Simulation summary

Compound & Case & Method & Remark & Result \\
\hline
4H-SiC (space group P6₃mc) in which Te replaces 6.25% of the C atoms (3.0×10²¹ cm⁻³) & neutral dopants periodically arranged on hexagonal sites (4 Si neighbors, symmetry 3m), undoped lattice constants from r2SCAN, SOC omitted & TASK on r2SCAN geometries & not checked against measurements; another form is close in energy, and other methods may prefer it; the conduction band edge is ill-defined & shift on doping of the lowest level into which the conduction band edge splits -0.483 eV; spectral weight of the lowest level into which the conduction band edge splits 15 %; shift on doping of the second-lowest level into which the conduction band edge splits -0.032 eV; spectral weight of the second-lowest level into which the conduction band edge splits 41 %; shift on doping of the third-lowest level into which the conduction band edge splits 0.352 eV; spectral weight of the third-lowest level into which the conduction band edge splits 22 % \\
gaseous Hf(NH2)4 & name: tetraamidohafnium & ωB97X-D3(BJ) & - & zero-point energy 2.647 eV \\